Simulation summary

With DFT-PBEsol, we obtain for rock-salt HfN (space group Fm-3m) (on the lattice of ScN) a mean distance to the nearest neighbour of 2.236 Å and a mean distance from the Hf site to its 6 nearest neighbours of 2.236 Å.

With DFT-PBEsol, we obtain for Cs₂InBiCl₆ (space group P4/mmm) (at the lattice parameters of Cs₂AuBiCl₆) a mean distance to the nearest neighbour of 2.871 Å and a mean distance from the In site to its 6 nearest neighbours of 2.713 Å.

Calculations on Ga₅AlSb₆ (space group Cm) (under +1.8% shear between [010] and [100]) with DFT-PBEsol yield a mean distance to the nearest neighbour of 2.646 Å, a shortest distance from Al to its first shell of neighbours of 2.657 Å and a longest distance from Al to its first shell of neighbours of 2.668 Å.

With DFT-PBEsol, we obtain for a 2D sheet of CdI₂ (under an in-plane biaxial strain of +3%) a mean distance to the nearest neighbour of 3.005 Å, a height between the outermost atoms of 3.297 Å, a shortest distance from Cd to its first shell of neighbours of 3.005 Å and a longest distance from Cd to its first shell of neighbours of 3.005 Å.

Calculations on a 2D sheet of Al₂SeS (under an in-plane biaxial strain of +2%) with DFT-PBEsol yield a mean distance to the nearest neighbour of 2.400 Å, a height between the outermost atoms of 4.757 Å, a shortest distance from Se to its first shell of neighbours of 2.443 Å and a longest distance from Se to its first shell of neighbours of 2.443 Å.

With DFT-PBE, we obtain for CdZnSe₂ (space group Pmc2₁) (at the lattice parameters of CdZnS₂) a mean distance to the nearest neighbour of 2.418 Å and a mean distance from the Se site to its 4 nearest neighbours of 2.466 Å.

Calculations on CdSnO₂ (space group Pm) (at the lattice parameters of MgSnO₂) with PBE+D3(BJ) yield a mean distance to the nearest neighbour of 2.132 Å and a mean distance from the Cd site to its 4 nearest neighbours of 2.419 Å.

With DFT-r2SCAN, we obtain for K₂BiAsSnS₆ (space group P3) (+3% equibiaxial strain in (0001), other strain components zero) a mean distance to the nearest neighbour of 2.594 Å, a shortest distance from As to its first shell of neighbours of 2.306 Å and a longest distance from As to its first shell of neighbours of 2.306 Å.